Computed values

compound, symmetry, theory, partial charge on platinum from Bader analysis [e]
CaPtAs, I41md, r2SCAN, -1.00